Computed values

amorphous InGaZnO4 (a-InGaZnO4), Ga atom (bonded to 4 O; 3.26 Å from the defect) at an O vacancy holding two H (charge 0; as two H on metals; the missing O was bonded to 2 In and 1 Zn; nearest metals In at 2.0 Å, In at 2.4 Å, Zn at 3.2 Å, Ga at 3.3 Å and Ga at 3.6 Å) by r2SCAN (remark: not checked against measurements; a learned potential made the glass; with the core hole its sign may differ) -> initial-state Ga 1s binding-energy shift (relative to its element's mean in the defect-free film) -0.04 eV, initial-state Ga 1s binding-energy shift (relative to the same atom without the defect) -0.28 eV